Simulation summary

Q: What does r²SCAN+rVV10//rev-vdW-DF2 give for *Rh(CH₂CHCH₂)(CO)₂ + *H → *Rh(CO)₂ + *CH₃CHCH₂ on Rh(111) (remark: the same calculation in rev-vdW-DF2 missed its lab check; DFT didn't follow the whole path; the slab's lower magnetic state isn't used)?
A: The activation barrier from the separately adsorbed reactants is 1.14 eV.

Q: What does PBEsol ΔSCF on r²SCAN+rVV10 geometries give for a Hf atom (in ClHHfO; bonded to O and Cl, and to 3 O of the surface) of the adsorbed product of the step (O)2HfCl2* + H2O → (O)2HfCl(OH)* + HCl (earlier: HfCl4 binds at O-H and loses Cl as HCl, then the grafted group loses Cl as HCl to another O-H) on amorphous SiO₂ with 4.1 OH groups/nm² (adsorbed at an areal density of 0.69/nm²) (remark: its lab check passed, but had no case like this; one small patch, and a learned potential made the glass; the surface is metastable, as it has a lower form; its calibration, in a metal, may not carry over; the product may have lower forms; less sure for a transition metal in a compound)?
A: The core-level Hf 4f7/2 binding energy (from the vacuum level of the adsorbate-free surface, calibrated to one measured line) is 22.70 eV.

Q: What does HSE06 on r²SCAN+rVV10 geometries give for t-phase (P42/nmc) Hf₀.₅Zr₀.₅O₂ with Y and Gd dopants on 3.12% and 3.12% of the cation sites and compensating vacancies on 1.56% of the O sublattice (fully relaxed, single Hf₁₅Zr₁₅YGdO₆₃ SQS) (remark: the same calculation in r2SCAN+rVV10 missed its lab check)?
A: The energy relative to the polar Pca21 phase is 23.0 meV per formula unit.

Task: estimate the HSE06 + one-dimensional multiphonon theory result for the Sn_Hf-V_O complex in monoclinic hafnium dioxide [P2₁/c, no. 14] (O site with Hf coordination number 3 and average bond distance 2.08 Å, supercell moment 0 μB for charge +2, 1 μB for charge +1, metastable atomic arrangement for charge +1) (remark: one charge is never the lowest (negative U); near or past the s-wave limit, so it only shows fast capture; such values missed their lab check badly, and real capture can be far faster).
Answer: direct multiphonon capture cross-section at 300 K (electron capture at charge +2) 2.4e-14 cm², direct multiphonon capture cross-section at 150 K (electron capture at charge +2) 1.9e-14 cm², direct multiphonon capture cross-section at 450 K (electron capture at charge +2) 3.5e-14 cm², direct multiphonon capture coefficient at 300 K (electron capture at charge +2) 2.2e-07 cm³/s and activation energy of the capture cross-section near 300 K (electron capture at charge +2) 0.02 eV

Q: What does HISS + transition-state theory with a kT/h prefactor give for oxygen vacancy near the a-HfO₂/a-SiO₂ interface (model 2) (1.2 Å into the amorphous SiO2 from interface 1, total charge 0, reaction: Si-Si + a free H atom → Si• + H-Si, or a bridge of H) (remark: one path at one site in one model; not checked against measurements)?
A: The log10 of the zero-point-corrected reverse rate per second (at 125 °C) is 6.8 and the log10 of the zero-point-corrected reverse rate per second (at 400 °C) is 9.5.

Task: estimate the LDA on r²SCAN+rVV10 geometries result for an unsupported (110) slab of rutile TiO₂ (space group P42/mnm) containing 4 cation layers (2 adsorbed HF per face in a 2×1 cell (38 Å²)) (remark: not checked against measurements; sensitive to the arrangement of H).
Answer: magnitude of the difference between its faces' vacuum levels 0.00 eV

Q: What does one-shot HSE06 on r²SCAN+rVV10 orbitals and geometries give for a free-standing (001) slab of polar orthorhombic (Pca21) Hf₀.₅Zr₀.₅O₂ with 6 cation layers (polar axis c, Hf and Zr in alternate planes, 1×2 cell, with 2 × (OH⁻ added on the positive face and H⁺ added on the negative face), doped with 2 N for O and 1 O vacancy per 53 Å² cell, dopants in the outermost cation layer at the polarization's negative face) (remark: the same calculation in r2SCAN+rVV10 missed its lab check; includes a lasting rearrangement of the host; includes the doped film's leaving its phase with the dopants in the middle)?
A: The segregation energy from the film's middle (negative if favorable) is -0.535 eV per N.

Task: estimate the scalar-relativistic PBE0 result for an isolated pair of neutral Li and Ti atoms (lowest electronic state found, head-on collision, by centre-of-mass energy) (remark: not checked against measurements).
Answer: distance of closest approach (at 1 eV) 1.773 Å, distance of closest approach (at 3 eV) 1.476 Å, distance of closest approach (at 10 eV) 1.147 Å, distance of closest approach (at 30 eV) 0.897 Å, distance of closest approach (at 100 eV) 0.628 Å and distance of closest approach (at 300 eV) 0.418 Å

Q: What does rev-vdW-DF2 give for CH₃NH₂ adsorbed on the Al/Ir termination of IrAl(110) (remark: this method missed its lab check)?
A: The adsorption energy (negative if bound) is -1.14 eV and the formation energy (against CH4(g), NH3(g) and H2(g)) is -0.10 eV.

Q: What does CCSD(T)//PBE0-D3(BJ) give for the gas-phase reaction GeH3(NiPr2) → GeH4 + iPrN=CMe2 (remark: not checked against measurements)?
A: The reaction enthalpy at 298 K is 57.2 kJ/mol.

Task: estimate the r²SCAN on PBEsol geometries result for randomly placed Si atoms on Co sites in Co [P63/mmc] (6.2 per 100 lattice sites, begun with parallel moments) (remark: this functional tends to overestimate metals' moments).
Answer: mean size of an atom's magnetic moment 1.60 μB and largest size of an atom's magnetic moment 1.80 μB

Task: estimate the r²SCAN with half a core hole result for an O atom (of a hydroxyl; neighbours Ga at 1.91 Å (which has 4 O), Zn at 2.01 Å (4 O), In at 2.41 Å (6 O); H at 0.996 Å; 1.0 Å from the defect) at interstitial H (charge +1; as a hydroxyl; nearest metals Zn at 2.4 Å, Ga at 2.5 Å, Ga at 2.5 Å, In at 2.6 Å and In at 3.0 Å) in low-density amorphous structure of InGaZnO₄ at 5.53 grams per cubic centimetre (broadened by 1 eV, energy scale aligned to the experimental peak of ZnO) (remark: such values missed their lab check; a learned potential made the glass).
Answer: onset of the O K-edge absorption (where the cross-section reaches 0.25 Mb) 534.03 eV, centroid of the O K-edge absorption (over 528 to 548 eV) 540.53 eV, peak energy of the O K-edge absorption (1st of 3 peaks) 535.3 eV, peak energy of the O K-edge absorption (2nd of 3 peaks) 538.7 eV and peak energy of the O K-edge absorption (3rd of 3 peaks) 541.3 eV

Q: What does PBE0-D3(BJ)/SMD//B3LYP-D4 with no outer waters give for the aqueous conversion of [Pb(NH2OH)2(H2O)3]²⁺ (roughly square pyramidal, singlet, ligand bound by 1 O on N and 1 amine N, protonated at O on N and amine N) to [Pb(NH2OH)2(H2O)]²⁺ (trigonal pyramidal, singlet, ligand bound by 2 O on N, protonated at amine N ×2) (balanced by liquid water; ligand, in any protonation state: hydroxylamine) (remark: not checked against measurements)?
A: The standard Gibbs energy change at 25 °C is 0.6 kJ/mol.

Q: What does PW6B95-D3(BJ)//ωB97X-D3(BJ) give for the bimolecular oxidative-addition reaction between Ru(CO)₄(g) and CH₃OH(g) producing RuH(CH₃O)(CO)₄(g) (remark: the same calculation in ωB97M-V missed its lab check on transition metals' reaction enthalpies)?
A: The reaction enthalpy at 298 K is -19.3 kJ/mol.

Q: What does optB88-vdW//rev-vdW-DF2 give for an adlayer of (CH3)3CN on Mo(111) (1.2 nm² cell) (remark: not checked against measurements; the surface itself rearranges; a forced packing, past saturation)?
A: The mean formation energy per adsorbate (5.8 per nm², against CH4(g), NH3(g) and H2(g)) is 3.37 eV.

Task: estimate the ωB97M-V//ωB97X-D3(BJ) result for the gas-phase dissociative electron attachment e⁻ + CF3COF → CF3 + FCO⁻ (much stretched) (parent molecule: trifluoroacetyl fluoride) (remark: not checked against measurements).
Answer: thermochemical threshold energy at 0 K 1.52 eV

Q: What does HSE06 ΔSCF give for a Hf atom (bonded to 5 O at 2.04 to 2.21 Å and 1 Si at 2.93 Å; 1.9 Å from the defect's centre; 2.5 Å into the amorphous HfO2 from the interface) at an O vacancy (charge 0; 0.9 Å into the amorphous HfO2 from the interface) in a stack of Si(001)–HfO₂ interface (remark: atoms' shifts narrowly missed their lab check; one small model of the interface; the frozen core made Hf's shifts 21% too large in test molecules)?
A: The core-level Hf 4f binding-energy shift (relative to the same atom without the defect) is -0.20 eV.

Task: estimate the r²SCAN+rVV10 result for the etch step (*Si)2SiF2 + HF(g) → (*Si)SiF3 + *SiH (HF breaking the Si-Si back bond; once the site has reacted with 1 F2) on mono-F-terminated Si(111), one F per top-layer Si (1.15 nm² slab cell) (remark: this method missed its lab check on barriers; an adsorbed atom starts beneath the surface; other bonds change too).
Answer: reverse barrier 2.21 eV

Q: What does PBEsol on r²SCAN geometries give for Zn interstitial in carbon-doped oxide (SiCOH) with CH3:Si = 2:3 (q = 0, ensemble mean over amorphous models, lowest-energy site in each) (remark: not checked against measurements; the glass is a bond-switching model)?
A: The solution energy (against bulk Zn) is 1.55 eV and the solution energy (against a free Zn atom) is -0.04 eV.

Task: estimate the HSE result for the As_P defect in gallium(III) phosphide (neutral charge state).
Answer: on-site force constant of As (in any direction) 13.2 eV/Å²

Task: estimate the r²SCAN+rVV10 result for a proton bound to O at the 180° domain wall on (100) in tetragonal BaTiO3 (a and b fixed to the SrTiO₃ lattice, q = +1, defect site (0, 0.5, 0.5) in the paraelectric reference cell, 65 Å² of wall per defect).
Answer: shortest bond of H (at its best place at the wall) 0.96 Å, Bader charge of H (at its best place at the wall) 0.54 e, shortest bond of H (in its preferred domain) 0.96 Å and Bader charge of H (in its preferred domain) 0.54 e

Q: What does ωB97M(2)//PBE0-D3(BJ) give for the gas-phase reaction LaCp2(NCO) → LaCp2 + NCO (remark: not checked against measurements)?
A: The bond dissociation enthalpy at 298 K is 513.9 kJ/mol.

Q: What does r²SCAN-D4//ωB97X-D3(BJ) give for F atom loss from gaseous AuF₃ to form AuF₂ (remark: not checked against measurements)?
A: The bond dissociation energy at 0 K is 1.84 eV.

Task: estimate the r²SCAN-D4//ωB97X-D3(BJ) result for the product complex of the gas-phase ligand exchange BBr3 + Zn(C2H5)2 → BBr2CH2CH3 + Zn(C2H5)Br (singlet) (remark: not checked against measurements).
Answer: enthalpy at 298 K relative to the separated reactants -165.3 kJ/mol